Simulation summary

pyrite-type MgSe2 (space group Pa-3, No. 205); r2SCAN+rVV10; density: 4.53 g/cm³; energy above competing phases: -23 meV/atom; cohesive energy: 3.40 eV/atom
V4RbO10 (space group C2/m, No. 12); r2SCAN; density: 3.63 g/cm³; energy above competing phases: 1 meV/atom; cohesive energy: 5.74 eV/atom; states at Fermi level: 0.15 per eV per atom
TiDySbO6 (space group Pna2_1, No. 33); r2SCAN; density: 6.76 g/cm³; energy above competing phases: -19 meV/atom
K2GeAs2 (space group Ibam, No. 72); r2SCAN; density: 3.23 g/cm³; energy above competing phases: -30 meV/atom; cohesive energy: 2.78 eV/atom
PdTl2Se2 (space group Pbam, No. 55); r2SCAN+rVV10; density: 8.82 g/cm³; energy above competing phases: -4 meV/atom; cohesive energy: 3.34 eV/atom; states at Fermi level: 0.08 per eV per atom
Tm2O2S (space group P-3m1); HSE06; density: 8.61 g/cm³; energy above competing phases: -96 meV/atom [measured: density 8.59 g/cm³ (X-ray)]
ZnBeGe2Sb4 (space group I-42m, No. 121); HSE06; density: 5.47 g/cm³; energy above competing phases: 29 meV/atom
Ag2InGaO4 (space group P-3m1); r2SCAN; density: 7.23 g/cm³; energy above competing phases: 49 meV/atom; cohesive energy: 4.08 eV/atom